{"formula": "Ca2Ir4Ga3Al", "sg": "P-4m2", "case": "Zn substituting for Ga (4-fold site), 1 in 12", "xc": "r²SCAN+SOC", "density of electronic states g(E) within roughly 0.4 eV on either side of the Fermi level [states/eV per atom]": 0.394}
{"formula": "Cd3SnS4", "sg": "P4/mmm", "case": "neutral Sn-on-Cd antisite (site 2 of 2), 32-atom cell", "xc": "OFR2", "density of electronic states g(E) within roughly 0.4 eV on either side of the Fermi level [states/eV per atom]": 0.142}
{"formula": "Sc5TiRu6", "sg": "Cmmm", "xc": "HISS", "density of electronic states g(E) within roughly 0.4 eV on either side of the Fermi level [states/eV per atom]": 0.457}
{"formula": "Ti2Ba2O5", "sg": "P4/mmm, #123", "xc": "HSEsol", "density of electronic states g(E) within roughly 0.4 eV on either side of the Fermi level [states/eV per atom]": 0.284}
{"formula": "Rh6CaGe3Sb", "sg": "P-6m2, #187", "xc": "r²SCAN+rVV10+SOC", "density of electronic states g(E) within roughly 0.4 eV on either side of the Fermi level [states/eV per atom]": 0.381}
{"formula": "Sn3TaS8", "sg": "P2/m, #10", "xc": "HSEsol", "density of electronic states g(E) within roughly 0.4 eV on either side of the Fermi level [states/eV per atom]": 0.144}
{"formula": "Pt3RhCa2Si4", "sg": "C222, #21", "case": "As substitutional on Si (AsSi) (site 3 of 3), 1 out of 12", "xc": "DFT-HSE06", "density of electronic states g(E) within roughly 0.4 eV on either side of the Fermi level [states/eV per atom]": 0.291}
{"formula": "Pb2TiNbO6", "sg": "P4/mmm", "case": "Sn substituting for Pb, 1 in 8", "xc": "DFT-r2SCAN", "density of electronic states g(E) within roughly 0.4 eV on either side of the Fermi level [states/eV per atom]": 0.272}
{"formula": "Rh2La3C2N3", "sg": "I4/mmm, #139", "case": "Si substitutional on C (SiC), 1 out of 10", "xc": "DFT-PBEsol", "density of electronic states g(E) within roughly 0.4 eV on either side of the Fermi level [states/eV per atom]": 0.299}
{"formula": "InSc3", "sg": "Pm-3m, #221", "xc": "DFT (LDA)", "density of electronic states g(E) within roughly 0.4 eV on either side of the Fermi level [states/eV per atom]": 1.417}
{"formula": "Zn3PtCa3", "sg": "P-1, #2", "case": "Hg substitutional on Zn (HgZn) (9-fold site), 1 out of 12", "xc": "DFT-HSE06", "density of electronic states g(E) within roughly 0.4 eV on either side of the Fermi level [states/eV per atom]": 0.494}
{"formula": "AlCr8Ta2Hf", "sg": "P3m1, #156", "case": "neutral Ta vacancy (VTa) (next to 3 Al, 12 Cr and 1 Ta), 36-atom supercell", "xc": "DFT-HSE06", "density of electronic states g(E) within roughly 0.4 eV on either side of the Fermi level [states/eV per atom]": 0.610}
{"formula": "SnAuCu", "sg": "F-43m, #216", "xc": "DFT (LDA)", "density of electronic states g(E) within roughly 0.4 eV on either side of the Fermi level [states/eV per atom]": 0.353}
{"formula": "ZnLa2N2", "sg": "I4/mmm, #139", "xc": "HSE12", "density of electronic states g(E) within roughly 0.4 eV on either side of the Fermi level [states/eV per atom]": 0.241}
{"formula": "AlZn3Pt4La2", "sg": "P-4m2, #115", "xc": "optB86b-vdW", "density of electronic states g(E) within roughly 0.4 eV on either side of the Fermi level [states/eV per atom]": 0.595}
{"formula": "GaTi2C MAX phase", "case": "Cu substitutional on Ti (CuTi), 1 out of 16", "xc": "DFT-HSE06", "density of electronic states g(E) within roughly 0.4 eV on either side of the Fermi level [states/eV per atom]": 0.368}
{"formula": "Nb2BGe", "sg": "P6_3/mmc, #194", "xc": "rMS-RPBEl", "remark": "doubtful", "density of electronic states g(E) within roughly 0.4 eV on either side of the Fermi level [states/eV per atom]": 0.458}
{"formula": "HfNb7C6Si2", "sg": "P3m1", "case": "W substituting for Nb (site 5 of 7), 3.57% W", "xc": "DFT-r2SCAN", "remark": "doubtful: a reported test of magnetic order or of stability may not show what is said of it", "density of electronic states g(E) within roughly 0.4 eV on either side of the Fermi level [states/eV per atom]": 0.371}
{"formula": "FeRuCaSi2", "sg": "I-4m2, #119", "case": "Mo substitutional on Fe (MoFe), 1 out of 5", "xc": "DFT-r2SCAN", "density of electronic states g(E) within roughly 0.4 eV on either side of the Fermi level [states/eV per atom]": 0.706}
{"formula": "NbTaHf2O8", "sg": "Cmm2, #35", "xc": "SCAN+rVV10", "density of electronic states g(E) within roughly 0.4 eV on either side of the Fermi level [states/eV per atom]": 0.553}
{"formula": "Ti8Ta2Rh", "sg": "P-1", "case": "Mn substituting for Ti (next to 1 Rh, 1 Ta and 9 Ti), 1 in 24", "xc": "HSE03", "density of electronic states g(E) within roughly 0.4 eV on either side of the Fermi level [states/eV per atom]": 0.916}
{"formula": "Ba3ScPb2O9", "sg": "P-3m1", "case": "Sb substituting for Pb, 1 in 4", "xc": "DFT-HSE06", "remark": "doubtful: a missing or small moment may come from starting with too little spin, or none", "density of electronic states g(E) within roughly 0.4 eV on either side of the Fermi level [states/eV per atom]": 0.407}
{"formula": "Ga3Pt4YLa2", "sg": "C222, #21", "case": "neutral antisite Y on the La sublattice (YLa), 30-atom supercell", "xc": "HLE17", "remark": "doubtful: the average over energy may be far from the value at the Fermi level itself, and can even change the other way", "density of electronic states g(E) within roughly 0.4 eV on either side of the Fermi level [states/eV per atom]": 1.147}
{"formula": "AlB2-type CrB2", "sg": "P6/mmm", "case": "Sc substituting for Cr, 1 in 8", "xc": "DFT-HSE06", "density of electronic states g(E) within roughly 0.4 eV on either side of the Fermi level [states/eV per atom]": 0.174, "spin polarization P close to the Fermi level [%]": 12.54, "net spin magnetisation per cell [Bohr magnetons]": 15.76, "highest spin magnetic moment among all atomic sites [Bohr magnetons]": 2.466}